Computed values

Compound & Functional & Remark & Thermochemical reaction threshold ΔE(0 K) [eV] \\
\hline
gas-phase dissociative ionization e⁻ + Mg(OEt)2 → Mg(OEt)⁺ + OEt + 2 e⁻ & B2GP-PLYP-D3(BJ)//ωB97X-D3(BJ) & not checked against measurements; a structure keeps a stray imaginary mode & 11.33 \\
gas-phase dissociative electron attachment e⁻ + Ga(O)Me → GaMe + O⁻ & PBE0-D3(BJ)//ωB97X-D3(BJ) & not checked against measurements & 2.89 \\
gas-phase dissociative electron attachment e⁻ + BCl3(OMe2) → BCl2(OMe2)⁻ (as loosely held pieces) + Cl & ωB97M-V//ωB97X-D3(BJ) & not checked against measurements & 2.83 \\
the gas-phase dissociative ionization e⁻ + TaCl2 → TaCl + Cl⁺ + 2 e⁻ & CCSD(T)//ωB97X-D3(BJ) & not checked against measurements; includes a large, rough spin-orbit shift; a ground state's spin is unsure & 17.91 \\
the gas-phase dissociative ionization e⁻ + Si(NHSiMe3) → Si⁺ + NHSiMe3 + 2 e⁻ & CCSD(T)//ωB97X-D3(BJ) & not checked against measurements & 12.71 \\
the gas-phase dissociative electron attachment e⁻ + SiHMe2Cl → SiHMeCl⁻ + CH3 & PBE0-D3(BJ)//ωB97X-D3(BJ) & not checked against measurements & 2.28 \\
gas-phase dissociative ionization e⁻ + thiophene → C4H3S⁺ (SMILES [c]1ccsc1) + H + 2 e⁻ & PBE0-D3(BJ)//ωB97X-D3(BJ) & not checked against measurements; a ground state's spin is unsure & 13.55 \\
gas-phase EI fragmentation pathway Pt(CO)$_{2}$(PH$_{3}$) + e⁻ → [Pt(CO)$_{2}$]⁺ + PH$_{3}$ + 2e⁻ & r²SCAN-D4//ωB97X-D3(BJ) & not checked against measurements & 10.34 \\